DFT results

CaIrAl4Si2 (P4/mmm) | PET-OMAD-S (machine-learned potential) (remark: without LO-TO splitting) | top optical phonon 456 cm-1
Mo5Al (No. 65) | PBEsol (remark: without LO-TO splitting) | top optical phonon 361 cm-1
CdI2-type VI2, under uniaxial strain of +1.5% in the [1-100] direction | MACE-MPA-0+D3(BJ) (machine-learned potential) (remark: without LO-TO splitting) | top optical phonon 212 cm-1
CdAgPt2In2 (P-4m2) | r2SCAN (remark: without LO-TO splitting) | top optical phonon 163 cm-1
In4AlPAs4 (No. 160) | r2SCAN (remark: without LO-TO splitting) | top optical phonon 362 cm-1
HgCd3STe3 (No. 160) | Stillinger-Weber (force field) (remark: without LO-TO splitting) | top optical phonon 334 cm-1
Ta3Nb4 (No. 139), +0.75% (110) biaxial strain | PBEsol (remark: without LO-TO splitting) | top optical phonon 205 cm-1
CaY4 (No. 87) | PET-OMAD-S (machine-learned potential) (remark: without LO-TO splitting) | top optical phonon 164 cm-1
Mn6N (No. 162), -1.6% (0001) biaxial strain | PBEsol (remark: without LO-TO splitting) | top optical phonon 701 cm-1
HgZn4Te5 (No. 119), strained +3.6% in shear between [100] and [001] | r2SCAN (remark: without LO-TO splitting) | top optical phonon 194 cm-1
FeB-type TiSi (No. 62) | PBEsol (remark: without LO-TO splitting) | top optical phonon 465 cm-1
Co3NiCu8 (No. 164) | PET-OMat-S (machine-learned potential) (remark: without LO-TO splitting) | top optical phonon 267 cm-1